rev-vdW-DF2//r²SCAN+rVV10 predicts that the reaction O-Mg(C5H5)* + H2O → O-Mg(OH)* + CpH (co-reactant's ligand exchange; following O-H* + MgCp2 → O-Mg(C5H5)* + CpH; the grafted Mg is bonded to one O and one OH of the surface) on α-cristobalite SiO2(101) with 4.9 single silanols per nm² (1.63 nm² cell) (remark: r2SCAN+rVV10 missed its lab check on barriers) has an activation barrier (from the adsorbed state) of 0.55 eV, a transition-state energy (relative to the separated reactants) of -0.38 eV, a reverse barrier (from the adsorbed products) of 0.43 eV and an overall barrier (largest rise from any state to a later one, desorption included) of 0.72 eV.

rev-vdW-DF2//r²SCAN+rVV10 gives the reaction GeH4(g) → GeH3* + H* (dissociative adsorption) at the two atoms of one dimer (bare Si and bare Si) on biaxially strained (−1.5%) clean Si(001)-(2×1) (2.29 nm² simulation cell) (remark: r2SCAN+rVV10 missed its lab check on barriers) an activation barrier (from the adsorbed state) of 0.38 eV, a transition-state energy (relative to the separated reactants) of -0.02 eV and a reverse barrier of 2.13 eV.